Simulation summary

We ran r2SCAN+rVV10 on a slab model of the tetragonal Hf0.5Zr0.5O2 (101) surface (P42/nmc, free-standing, 6 cation layers) (indexed on the 3.6 × 3.6 × 5.2 Å cell, Hf and Zr in alternate planes, clean, 1 Ca-for-Hf substitution and 1 O vacancy per surface cell of 45 Å², dopants in the middle layers) (remark: not checked against measurements; the doped film is only metastable; includes a rearrangement of a face) and found that its solution energy per Ca, taking up rock-salt CaO and giving off monoclinic HfO2 is -0.012 eV per Ca and its absolute change on doping in the vacuum-level difference between the two faces is 0.31 eV.

We ran r2SCAN+rVV10 on a free-standing (001) film of 6 cation layers cut from monoclinic (P21/c) HfO2 (2×1 cell, bare, doped with 1 Ca for Hf and 1 O vacancy per 53 Å² cell, dopants in the outermost cation layer) (remark: not checked against measurements) and found that its solution energy per Ca, taking up rock-salt CaO and giving off monoclinic HfO2 is -0.951 eV per Ca and its change in the vacuum level difference across the slab relative to the undoped slab (surface closer to the dopants minus surface farther away) is -0.91 eV.